PBEsol ΔSCF on r2SCAN+rVV10 geometries predicts that a surface Co atom (bonded to 9 Co, and to 2 C of the adsorbate; 0.1 Å above the adsorbate-free surface's top heavy atom) beside intact adsorbed aniline on bare Co(0001) slab (coverage 1.19 per nm²) (remark: its lab check passed, but had no case like this; its calibration, in a metal, may not carry over; about the mean of a spin-split line) has a binding energy of the Co 2p3/2 photoemission line (zero at the Fermi level, calibrated using one measured line) of 778.21 eV.

RPBE ΔSCF on r2SCAN+rVV10 geometries gives a surface Co atom (bonded to 7 Si, and to Si of the adsorbate; 0.4 Å below the adsorbate-free surface's top heavy atom) beside reacted SiMe2Cl2 (split into C2H6ClSi (on Co) and Cl (on Co and Si)) on CoSi2(111) (bare, Si-Co-Si termination) (coverage 0.91 per nm²) (remark: its lab check passed, but had no case like this; its calibration, in a metal, may not carry over; other products may be lower) a binding energy of the Co 2p3/2 photoemission line (zero at the Fermi level, calibrated using one measured line) of 778.61 eV.